Simulation summary

We ran r2SCAN on N-substituted 4H-SiC (P63mc, 6.25% of C atoms replaced, dopant density 3.0×10²¹ cm⁻³) (periodic array of neutral dopants, site beside 4 Si (quasi-cubic), at the undoped r2SCAN lattice, site symmetry 3m, no spin-orbit coupling) (remark: the same calculation in HSE06 missed its lab check; another form is close in energy, and other methods may prefer it) and found that its computed bandgap shift of the undoped host with the same number of added electrons and a uniform compensating background is -0.027 eV, its m*$_{opt}$ (undoped host + jellium, same electron concentration) is 0.508 m0 and its unscreened Drude plasma energy with the dopants replaced by jellium at the same free-electron density is 2.87 eV. We ran r2SCAN on the F-43m InP host with tellurium incorporated at 3.7% of the phosphorus lattice positions (7.3×10²⁰ cm⁻³) (periodic array of neutral dopants, at the undoped r2SCAN+rVV10 lattice, no spin-orbit coupling) (remark: the same calculation in HSE06 missed its lab check) and found that its computed bandgap shift of the undoped host with the same number of added electrons and a uniform compensating background is -0.011 eV. We ran TASK on r2SCAN geometries on Zn-site-doped ZnO (P63mc, [Sc]/([Sc]+[Zn]) = 6.25%, N_Sc = 2.6×10²¹ cm⁻³) (periodic array of neutral dopants, at the undoped r2SCAN lattice, no spin-orbit coupling) (remark: the same calculation in HSE06 missed its lab check) and found that its computed bandgap shift of the undoped host with the same number of added electrons and a uniform compensating background is -0.145 eV, its increase in the absorption threshold energy on adding the same number of electrons to the undoped host in jellium is 1.833 eV, its m*$_{opt}$ (undoped host + jellium, same electron concentration) is 0.556 m0 and its unscreened Drude plasma energy with the dopants replaced by jellium at the same free-electron density is 2.56 eV. When the F-43m GaAs host with tin incorporated at 1.56% of the gallium lattice positions (3.4×10²⁰ cm⁻³) (periodic array of neutral dopants, at the undoped r2SCAN lattice, no spin-orbit coupling) is calculated with r2SCAN (remark: the same calculation in HSE06 missed its lab check), the computed bandgap shift of the undoped host with the same number of added electrons and a uniform compensating background is -0.002 eV.